| Compound | Symmetry | Case | Theory | Remark | Zr-91 spin-dipolar hyperfine constant A_dip (A∥ = A_iso + 2A_dip) [MHz] |
|---|---|---|---|---|---|
| monoclinic ZrO2 | P2_1/c | (C_O + Ga_Zr) complex, charge 0, spin 1/2, on the O site with 3 Zr at a mean 2.09 Å, about C1 symmetry, nucleus: Zr with 7 O at 2.05 to 2.30 Å and 1 C at 2.76 Å, 2.76 Å from the atom with the most spin | DD-PBE0 on HSE06 geometries | this charge is never the stable one; the isotropic part lacks core polarization | -2.62 |